DFT results

r2SCAN+rVV10 gives the etch step (*Si)3Si• + HCl(g) → (*Si)3SiCl + H(g) (the dangling bond taking Cl from HCl) on Si(111):H (1 H per top Si) (1.15 nm² supercell) a zero-point correction to the activation barrier (from the adsorbed state) of -0.13 eV, a zero-point correction to the transition-state energy (relative to the separated reactants) of -0.12 eV, a zero-point correction to the adsorption energy before reaction of 0.01 eV and a zero-point correction to the reaction energy (from the separated reactants to the separated products) of -0.14 eV.
r2SCAN+rVV10 gives one Ni atom on free-standing monolayer 1H-MoS2 with two S vacancies, one in each face and as close as they can be (where it lands) a Bader charge of Ni of 0.03 e, a Hirshfeld moment of Ni of 0.00 μB, a net spin moment of 0 μB and a shortest Ni-Mo distance of 2.47 Å.
HSE06 on r2SCAN+rVV10 geometries gives HfO2:Al (Pca2₁, 18.8% cation-site substitution, 4.69% of O sites vacant for charge balance) (zero stress, one Hf26Al6O61 SQS supercell, coherent switching, oxygen moving across the cation planes, Pbcm pathway) (remark: the polar phase is strongly distorted) a calculated band gap (at the transition state) of 4.7 eV.
CCSD(T)//PBE0-D3(BJ) gives the gas-phase reaction Rh(CH2CHCHCH2)Cp → Rh(CH2CHCHCH2) + Cp (remark: not checked against measurements) a reaction enthalpy at 298 K of 461.6 kJ/mol.
RPBE on rescaled r2SCAN geometries predicts that one H atom captured by the C monovacancy in cubic NbC in Fm-3m (remark: not checked against measurements) has a log10 of the vacancies per host atom needed to trap half of the H (100 °C) of -28.4, a log10 of the vacancies per host atom needed to trap half of the H (400 °C) of -15.7 and a log10 of the vacancies per host atom needed to trap half of the H (800 °C) of -9.9.
r2SCAN ΔSCF on r2SCAN+rVV10 geometries gives an O atom (in C9H17HfN2O3; bonded to 2 O) of the adsorbed product of the step O-Hf(C5H5)(NMe2)2* + O3 → O-Hf(NMe2)2(C5H5O3)* (earlier: HfCp(NMe2)3 binds at O-H and loses NMe2 as HNMe2) on hydroxylated m-HfO2(-111) with terminal and bridging OH coverages of 2.3 and 2.3 nm⁻² (surface concentration Γ = 0.76 nm⁻²) (remark: not checked against measurements; the product may have lower forms) an initial-state part of the O 1s shift (relative to O bonded to 2 O in gaseous O3) of -5.20 eV.
r2SCAN with semicore states gives an O atom (bonded to 2 Ga at 1.76 to 1.80 Å) in amorphous In-Ga-Zn oxide (In:Ga:Zn = 1:3:6) (defect-free, quenched sample 1) (remark: such values missed their lab check; a learned potential made the glass; the sign means little, as η is near 1) a quadrupole coupling C_Q of ¹⁷O of -5.10 MHz.
r2SCAN-D4//ωB97X-D3(BJ) gives the gas-phase dissociative electron attachment e⁻ + AlMe2(dmp) → AlMe2⁻ + dmp (dmp: 3-dimethylaminopropyl) (remark: not checked against measurements) a thermochemical threshold energy at 0 K of 3.36 eV.
DFT-r2SCAN gives an O atom (of a hydroxyl; neighbours Zn at 2.09 Å (which has 4 O), In at 2.18 Å (5 O), In at 2.23 Å (5 O); H at 1.027 Å; 1.03 Å from the defect) at interstitial H (charge +1; as a hydroxyl; nearest metals In at 2.4 Å, In at 2.6 Å, Zn at 2.8 Å, Zn at 2.8 Å and Ga at 2.8 Å) in non-crystalline InGaZnO4 formed by cooling at 270 kelvin per picosecond (remark: not checked against measurements; a learned potential made the glass; without the cell's charged background, about 0.2 eV higher per unit of positive charge; with the core hole its sign may differ) an initial-state O 1s binding-energy shift (relative to its element's mean in the defect-free film) of 0.95 eV and an initial-state O 1s binding-energy shift (relative to the same atom without the defect) of 1.62 eV.
optB88-vdW predicts that atomic S adsorbed on bare C54-TiSi2(001) (coverage 0.64 per nm²) (remark: not checked against measurements; the thin slab distorts; the surface is metastable, as it has a lower form) has an adsorption energy (negative if bound) of -5.37 eV.
DFT-r2SCAN gives Cl on O's site in amorphous In-Zn oxide (In:Zn = 5:1) (at an O site originally bonded to In at 2.04 Å, In at 2.07 Å, In at 2.11 Å, Fermi level at the conduction band minimum, against ½Cl2 and ½O2) (remark: a learned potential made the glass; not checked against measurements; one site in one model) a formation energy (charge +1) of 0.70 eV.
r2SCAN+rVV10 predicts that benzotriazole adsorbed on bare W(110) (coverage 0.88 per nm², intact) has a net Bader charge on the adsorbate of -1.95 e and a work function change on adsorption of -1.06 eV.